DFT (r2SCAN) run on CaMgGeO4 (space group Pnma), neutral O vacancy, site 4c at 0.42 0.25 0.27, O-rich finished: unrelaxed formation energy = 4.77 eV, change of net moment = 0.0 μB